DFT results

CdCoC2O6 [R-3], neutral Vac_O, relative to the pure elements, supercell of 40 atoms
functional: r2SCAN
E_form: 4.62 eV

BaSr3Pd [I4mm], neutral Vac_Sr (9-fold site), relative to the pure elements, supercell of 25 atoms
functional: r2SCAN
E_form: 1.29 eV